DFT results

We ran r2SCAN on a Ga atom (bonded to 5 O at 1.87 to 2.04 Å) in InGaZnO4 in the amorphous phase (defect-free, quenched sample 6) (remark: such values missed their lab check; a learned potential made the glass) and found that its quadrupole coupling C_Q of ⁷¹Ga is -7.1 MHz and its field-gradient asymmetry η is 0.66.